Task: estimate the PET-OMat-S (machine-learned potential) result for Mg₃YSi₂ in P6/mmm, no. 191 (remark: without LO-TO splitting).
Answer: highest optical phonon frequency at Γ 397 cm-1

Task: estimate the PET-OMat-S (machine-learned potential) result for Co4AlSiO8 in F-43m (+2.4% uniaxial strain along [111], other dimensions held).
Answer: strain energy 4.957 meV/atom and uniaxial stress (tension positive) 6.559 GPa

Q: What does PBEsol give for MoHfO₅ in Pm, no. 6 (biaxial ε∥ = +1.5%, (001) plane)?
A: The hole eff. mass (directional harmonic avg.) is 2.063 m_e, the strain energy is 4.551 meV/atom and the average in-plane normal stress (+ tensile, − compressive) is 3.929 GPa.

Q: What does r²SCAN+rVV10 give for MgGe₂ZrO₅ in P3m1, no. 156 (biaxial ε∥ = +1.5%, (0001) plane) (remark: doubtful)?
A: The c lattice constant is 14.98 Å.

Q: What does Stillinger-Weber (force field) give for CdZn3S4 in P3m1 (+1.2% uniaxial strain along [1-100])?
A: The cell volume per atom is 21.1 Å^3/atom.

Task: estimate the MACE-MPA-0 (machine-learned potential) result for NiIrNb₂Si₂ in R3̄m, no. 166.
Answer: cell volume per atom 16.4 Å^3/atom

Q: What does RPBE give for AlSi₂NbO₈ in I4̄m2, no. 119?
A: The hole eff. mass (directional harmonic avg.) is 1.934 m_e.

Q: What does LDA give for MgMnSeTe in Pm?
A: The net spin moment is 0.00 μB per atom.

Q: What does vdW-DF-cx give for GaIn₂Sb₃ in Imm2, no. 44 (+3.6% strain applied along the [100] axis) (remark: doubtful)?
A: The strain energy is 6.974 meV/atom.

Q: What does LDA give for 1T-SnSe₂?
A: The K0 is 42 GPa.

Q: What does PBE give for K4SnS4 in P-43m (+1.5% biaxial strain in the (001) plane) (remark: doubtful)?
A: The hole eff. mass (directional harmonic avg.) is 6.223 m_e.

Task: estimate the PBE result for NbBa₂ScO₆ in P4/mmm, no. 123 (biaxial ε∥ = +1.5%, (001) plane).
Answer: hole eff. mass (directional harmonic avg.) 1.729 m_e, strain energy 6.060 meV/atom and average in-plane normal stress (+ tensile, − compressive) 4.385 GPa

Task: estimate the PBE result for Al₅CuNi₂ in Pm, no. 6.
Answer: near-Fermi-level density of states (DOS, window half-width ≈ 0.2 eV) 0.359 states/eV per atom

Task: estimate the SevenNet-l3i5 (machine-learned potential) result for ordered CrHf₀.₅Zr₀.₅N₂ in Cmmm, no. 65 (biaxial ε∥ = -1.5%, (001) plane).
Answer: cell volume per atom 10.6 Å^3/atom

Q: What does rev-vdW-DF2 give for NiO in P4/mmm, no. 123 (fixed SnO cell)?
A: The average nearest-neighbor distance is 1.923 Å and the Ni-site bond length averaged over the 4 nearest neighbours is 1.923 Å.

Q: What does LDA+U give for SnIn₂NiO₆ in P6̄m2, no. 187 (remark: doubtful: the k-mesh, or the interpolation on it, may be too coarse)?
A: The near-Fermi-level density of states (DOS, window half-width ≈ 0.2 eV) is 0.125 states/eV per atom.

Q: What does SevenNet-0 (machine-learned potential) give for Mn₂Nb₂TaSc in Imm2, no. 44 (biaxial ε∥ = -3%, (001) plane)?
A: The cell volume per atom is 16.4 Å^3/atom.

Task: estimate the PET-OMAD-S (machine-learned potential) result for Nb₂Ti₂CN₃ in Pmmm, no. 47 (remark: without LO-TO splitting).
Answer: highest optical phonon frequency at Γ 716 cm-1

Task: estimate the r2SCAN result for NiYSr₃O₆ in R3̄c, no. 167.
Answer: net spin moment 0.09 μB per atom

Task: estimate the PBE result for ordered Ga₀.₅Al₀.₅N in P3m1, no. 156 (biaxial ε∥ = -0.5%, (0001) plane).
Answer: hole eff. mass (directional harmonic avg.) 0.613 m_e

Q: What does PBE give for Al₆Mn₆Tm in Immm, no. 71?
A: The formation energy per atom is -0.25 eV/atom.

Task: estimate the PBEsol result for Ta₂WHfSi₄ in Pm, no. 6.
Answer: near-Fermi-level density of states (DOS, window half-width ≈ 0.2 eV) 0.483 states/eV per atom

Q: What does PBEsol give for HgSb in Pbca?
A: The near-Fermi-level density of states (DOS, window half-width ≈ 0.4 eV) is 0.152 states/eV per atom.

Q: What does PBEsol give for FeBaO₃ in Pm3̄m, no. 221 (magnetic moments reversed on every other (110) plane)?
A: The density is 6.770 g/cm^3 and the average nearest-neighbor distance is 2.109 Å.
Measurements on FeBaO3 (perovskite type) find a density of 6.303 g/cm³ (X-ray cell volume).

Task: estimate the WC result for CuCoLa₂Sb₄ in P4̄m2, no. 115 (biaxial ε∥ = +0.75%, (001) plane) (remark: doubtful).
Answer: net spin moment 0.12 μB per atom

Q: What does PBE give for ordered In₀.₅Al₀.₅Sb in P4̄m2, no. 115 (under +1.5% shear between [001] and [110])?
A: The theoretical minimum direct energy gap is 0.673 eV.

Task: estimate the LDA result for wurtzite BP.
Answer: formation energy per atom -0.47 eV/atom
Experimentally, BP (phase not stated) has a formation enthalpy of -27.6 kcal/mol (298 K, crystalline, fluorine bomb calorimetry).

Task: estimate the AM05 result for CoNi3Ge2Si2 in Pm.
Answer: near-Fermi-level density of states (DOS, window half-width ≈ 0.2 eV) 0.290 states/eV per atom

Q: What does PET-MAD-S 1.6 (machine-learned potential) give for GaSc₃O₆ in R3, no. 146?
A: The cell volume per atom is 11.2 Å^3/atom.

Q: What does WC give for Zr₄C₃N in R3̄m, no. 166 (biaxial ε∥ = -0.75%, (0001) plane)?
A: The near-Fermi-level density of states (DOS, window half-width ≈ 0.2 eV) is 0.176 states/eV per atom.

Q: What does r²SCAN+rVV10 give for RuNiSi2 in Pmn21 (remark: doubtful: the gap is so narrow that the bands may be crossed or inverted)?
A: The theoretical minimum direct energy gap is 0.067 eV.

Task: estimate the SevenNet-0 (machine-learned potential) result for TiZr₆Te₂ in P6̄2m, no. 189.
Answer: K0 86 GPa